Simulation summary

We ran r²SCAN on Re<sub>Mg</sub> in rock-salt MgO (charge -1) and found that its onsite force constant Φ<sub>ii</sub> of the rhenium atom along any direction is 24.6 eV/Å².